DFT results

ordered Sr0.5Ca0.5TiO3 [No. 225] | rigid-ion Morse (force field) | shear modulus (VRH average): 100.5 GPa | Hill Young's modulus E_H: 252.7 GPa | isotropic Poisson ratio (VRH): 0.257 | isotropic aggregate V_P: 8.245 km s⁻¹ | aggregate shear-wave velocity V_S: 4.718 km s⁻¹ | Debye temperature Θ_D from the average sound velocity: 686.5 K
diamond-cubic Ge [Fd-3m] | r²SCAN | shear modulus (VRH average): 55.12 GPa | Hill Young's modulus E_H: 132.2 GPa | c11: 127.8 GPa | c12: 46.13 GPa | c44: 67.36 GPa | isotropic Poisson ratio (VRH): 0.200; vs experiment: shear modulus 53.82 GPa (298 K, quasi-isotropic), Young's modulus 138 GPa, C11 128.53 GPa (single crystal, 293 K, high purity), C12 47.9 GPa (diamond, single crystal), C44 67.1 GPa (single crystal, 298 K), Poisson's ratio 0.27 (diamond, 300 K)